Computed values

one Pt adatom on freestanding perfect h-BN monolayer with the in-plane lattice expanded by 4% biaxially (relaxed adsorbed position, 72 atoms per periodic cell of the sheet) was studied in r2SCAN+rVV10, where its absolute HOMO level on the vacuum scale, atom side equals -5.58 eV and its LUMO energy relative to the vacuum level on the atom's side equals -3.34 eV.
one Bi atom on unsupported 1T-PtSe₂ monolayer with one missing Pt atom (adatom arriving from the upper side, at its relaxed position, 47-atom periodic layer) was studied in HSE06+rVV10 on r2SCAN+rVV10 geometries, where its absolute HOMO level on the vacuum scale, atom side equals -5.04 eV and its LUMO energy relative to the vacuum level on the atom's side equals -4.37 eV.
Within HSE06+rVV10 on r2SCAN+rVV10 geometries, Nb adatom on free-standing 1H-MoS₂ monolayer with a MoS_3 vacancy cut from the upper face, one Mo removed with three of its S neighbours (adatom arriving from the upper side, at its relaxed position, 77-atom periodic layer) is found to have an absolute HOMO level on the vacuum scale, atom side of -6.07 eV and a LUMO energy relative to the vacuum level on the atom's side of -5.17 eV.
one Zn atom on free-standing pristine monolayer 1H-MoTe2 (where it lands, in a periodic sheet of 63 atoms) was studied in r2SCAN+rVV10, where its absolute HOMO level on the vacuum scale, atom side equals -5.12 eV and its LUMO energy relative to the vacuum level on the atom's side equals -3.94 eV.